We ran optB88-vdW//rev-vdW-DF2 on the reaction Mo(CH2CHCH2)Cp(CO)2* → Mo(CH2CHCH2)(CO)2* + (Cp)* on Mo(110) precovered with 4.6 H per nm² (surface cell area 1.75 nm²) (remark: the same calculation in rev-vdW-DF2 missed its lab check on clean surfaces' barriers; DFT didn't follow the whole path) and found that its energy of the transition state relative to the gas-phase reactant is -2.91 eV.
We ran optB88-vdW//rev-vdW-DF2 on the reaction RuO4* → RuO3* + O* on Ru(0001) precovered with 11.8 H per nm² (1.02 nm² cell) (remark: the same calculation in rev-vdW-DF2 missed its lab check on clean surfaces' barriers) and found that its energy of the transition state relative to the gas-phase reactant is -3.21 eV.